DFT results

monoclinic K3VO2(SO4)2 (P2_1, #4) by r²SCAN → powder d_eff 1.20 pm/V, max. d_SHG (all polarizations parallel) 2.44 pm/V, Miller coefficient 0.502 pm/V
trigonal SrMnIrO6 (P312, #149) by r²SCAN+U and HSE06 → ε_∞ 5.89, vibrational part of the static dielectric constant 9.06, real part of the refractive index 2.43, double refraction 0.766, optical reflectivity at photon energies below E_g 0.173, electronic contribution to the polarizability 17.7 Å³ per formula unit
monoclinic Tl2CrO4 (C2/m, #12) by r²SCAN → conduction-band Fröhlich electron–phonon coupling constant 7.70, α_h 6.36, average LO phonon energy 22 meV
cubic Gd2O3 (Ia-3, #206), for T = 600 K by r²SCAN → wavenumber below which vibrational modes carry 50% of the heat current 46 cm-1, wavenumber below which vibrational modes carry 90% of the heat current 109 cm-1
orthorhombic SrIr2B2 (Fddd, #70) by HSE06 + SOC → intrinsic S_aa(300 K) -15 μV K⁻¹, intrinsic S_aa(600 K) -26 μV K⁻¹, intrinsic S_aa(900 K) -36 μV K⁻¹, thermopower S (undoped, b direction, 300 K) 10 μV K⁻¹, thermopower S (undoped, b direction, 600 K) 22 μV K⁻¹, thermopower S (undoped, b direction, 900 K) 33 μV K⁻¹
monoclinic BaAsSe2 (C2, #5), conduction electrons by r²SCAN + SOC → S (900 K, doping 1e+18 cm⁻³) -620 μV K⁻¹, S (900 K, doping 1e+19 cm⁻³) -423 μV K⁻¹, S (900 K, doping 1e+20 cm⁻³) -234 μV K⁻¹, S (900 K, doping 1e+21 cm⁻³) -84 μV K⁻¹
HgBeTe2 (P-4m2) by r²SCAN+rVV10 and r²SCAN (remark: signs depend on the cell's orientation) → piezoelectric coefficient e15 -0.18 C m⁻², piezoelectric coefficient e31 -0.08 C m⁻²
monoclinic Sn3F8 (P2_1/c, #14) by r²SCAN+rVV10 → formation energy -2.62 eV/atom
orthorhombic LiSr2Si3 (Fddd, #70), positive charge carriers (holes) by HSE06 + SOC → S (600 K, doping 1e+18 cm⁻³) 5 μV K⁻¹, S (600 K, doping 1e+19 cm⁻³) 13 μV K⁻¹, S (600 K, doping 1e+20 cm⁻³) 77 μV K⁻¹, S (600 K, doping 1e+21 cm⁻³) 62 μV K⁻¹
CuAu-ordered CuInSe2 by r²SCAN + SOC (remark: The undoped crystal's own electrons and holes change the coefficient by 10 μV/K or more up to 10¹⁹ per cm³ at 300 K, up to 10²⁰ at 600 K and up to 10²⁰ at 900 K, and the second set's often at heavier doping and lower temperature too. Those values, of which some even have their sign reversed, hang on the gap, and on giving electrons and holes the same relaxation time. r2SCAN usually makes a gap too narrow) → 300 K intrinsic carrier concentration 8.8e+17 cm⁻³, 600 K intrinsic carrier concentration 4.6e+18 cm⁻³, 900 K intrinsic carrier concentration 1.3e+19 cm⁻³
rhombohedral BiInSe2 (R3m, #160), conduction electrons by r²SCAN + SOC (remark: The undoped crystal's own electrons and holes change the coefficient by 10 μV/K or more up to 10¹⁸ per cm³ at 300 K, up to 10¹⁹ at 600 K and up to 10²⁰ at 900 K, and the second set's often at heavier doping and lower temperature too. Those values, of which some even have their sign reversed, hang on the gap, and on giving electrons and holes the same relaxation time. r2SCAN usually makes a gap too narrow. HSE06 gives these bands a gap of 0.20 eV) → (S²σ/τ)_max at T = 300 K subject to abs(S) ≥ 100 μV/K 5.5 ×10¹⁰ W/(m K² s), (S²σ/τ)_max at T = 600 K subject to abs(S) ≥ 100 μV/K 38 ×10¹⁰ W/(m K² s)
CaCl2-type CaBr2 by r²SCAN+rVV10 (remark: without LO-TO splitting) → maximum zone-center phonon frequency (no LO-TO splitting) 216 cm-1
ferroelectric LiNbO3 (R3c, #161), positive charge carriers (holes) by PBEsol on HSE06 bands + SOC (remark: The power factor isn't converged with the carriers' mesh of wavevectors; At their thermal speed the carriers would travel less than 0.5 nm between collisions, so transport in bands, which the calculation assumes, doesn't hold) → drift mobility along the a axis at 300 K 4.9 cm²/(V s), drift mobility μ_c along c at T = 300 K 2.2 cm²/(V s)
cubic Ba2OsH6 (Fm-3m, #225), conduction electrons by r²SCAN + SOC → maximum PF/τ at 300 K 35 ×10¹⁰ W/(m K² s), maximum PF/τ at 600 K 59 ×10¹⁰ W/(m K² s), maximum PF/τ at 900 K 77 ×10¹⁰ W/(m K² s)
Ba2SmInSe5 (Cmc21) by r²SCAN+rVV10 and r²SCAN → vibrational frequency with the highest IR intensity 143 cm-1, maximum IR mode intensity 275 km/mol, total IR intensity 1873 km/mol, maximum polar-mode LO frequency ω_LO 248 cm-1
tetragonal PbSnTe2 (P4/mmm, #123) by r²SCAN + SOC (remark: The undoped crystal's own electrons and holes change the coefficient by 10 μV/K or more up to 10¹⁹ per cm³ at 300 K, up to 10¹⁹ at 600 K and up to 10²⁰ at 900 K, and the second set's often at heavier doping and lower temperature too. Those values hang on the gap, and on giving electrons and holes the same relaxation time. r2SCAN usually makes a gap too narrow. HSE06 gives these bands a gap of 0.04 eV) → 300 K intrinsic carrier concentration 2.1e+18 cm⁻³, 600 K intrinsic carrier concentration 1.1e+19 cm⁻³, 900 K intrinsic carrier concentration 2.8e+19 cm⁻³